## Se3Te5Zr4 [Pm, No. 6], free-standing 2D crystal, thickness 1 layer
DFT-LDA results
remark: doubtful
work function: 5.03 eV